Computed values

At the DFT (r2SCAN) level, a substitutional phosphorus impurity at the selenium site in Pb3SSe2 (space group I4/mmm) (substitution level 1/10) shows a substitution energy of 2.0 eV.
At the PBE+D3 level, the (0 1 0) surface plane of BaPSe3 (space group P2_1/c) (16.3 Å slab) shows a vacuum work function of 4.3 eV.
At the PW91 level, HgMgZn4S4Se2 (space group Cm) (remark: doubtful: it includes the strain energy of another functional's geometry) shows a formation energy of -0.7 eV/atom.
At the DFT (PBEsol) level, ordered TiGe0.5Si1.5 (space group P2/c) shows a density of states N(E) averaged over approximately EF ± 0.4 eV of 0.361 states/eV per atom.
According to WC, the (10-10) surface plane of PtTe2 (platinum ditelluride) (space group P-3m1) (3.5 Å slab) has a VBM depth below vacuum of 4.9 eV.
At the DFT (r2SCAN) level, the (0 0 1) surface plane of ZrSi2 (zirconium disilicide) (space group Cmcm) (3.7 Å slab) shows a vacuum work function of 4.2 eV. In experiments on ZrSi2 (Cmcm), the work function is 3.95 eV.
According to DFT (PBEsol), the (10-11) surface plane of Ni3Au2 (space group R-3m) (9.4 Å slab) has a vacuum work function of 5.1 eV.
At the rev-vdW-DF2 level, the (0 1 0) surface plane of Ta2O5 (tantalum pentoxide) (space group Pmmn) (6.5 Å slab) shows an EA of 3.9 eV. In the lab, Ta2O5 (phase not stated) shows an electron affinity of 3.3 eV.
According to r2SCAN+D4, the (0 1 0) surface plane of AuAlAsBr (space group Cc) (9.1 Å slab) (remark: doubtful: it includes the strain energy of another functional's geometry) has a surface formation energy of 0.4 J/m^2.
According to DFT (PBE), the (11-20) surface of InAlS3 (space group R3c) (6.4 Å film) has an average nearest-neighbor distance of 2.348 Å, a slab thickness between the outermost nuclei of 5.533 Å and a minimum distance between any two atoms of 2.237 Å.
At the DFT (PBEsol) level, the (1 1 0) surface plane of Ir4ZnAlB4 (space group C2/m) (5.7 Å slab) shows a surface formation energy of 2.6 J/m^2.
According to DFT (PBE), a substitutional zinc impurity at the lithium site (site 4 of 6) in Li11Mg (space group P-6m2) (substitution level 1/44) (remark: doubtful: it includes the strain energy of another functional's geometry) has a substitution energy of -0.3 eV.
According to DFT (PBE), Pd2BC2 (space group I4/mmm) has an atomic volume of 12 Å3/atom.
At the DFT (PBE) level, the (1 1 0) surface plane of MoSi2-type Ti2Zn (space group I4/mmm) (4.3 Å slab) shows a theoretical energy gap of 0.0 eV.
According to r2SCAN+rVV10, Cs4AgAu3O4 (space group Fmm2) has a modulus of rigidity (Hill average) of 10.85 GPa, an aggregate Young's modulus Y (VRH) of 28.94 GPa, a highest Γ-point phonon frequency of the simulation cell of 545.9 cm^-1, a formation energy referenced to the I4/mmm phases of CsAuO and CsAgO of -4.952 meV/atom, a Poisson's ratio (Voigt–Reuss–Hill average) of 0.333 and a vL (polycrystal) of 2.511 km s⁻¹.
At the DFT (r2SCAN) level, the (110) surface of zinc-blende GaSb (space group F-43m) (13.2 Å film) (remark: doubtful: it includes the strain energy of another functional's geometry) shows a surface formation energy of 0.6 J/m^2.